Compound, Symmetry, System, Functional, Remark, Substitution energy E_sub [eV]
Li2TaNbO6, R-3, "W substituting for Nb, 1 in 4", DFT-PBEsol, doubtful, 2.44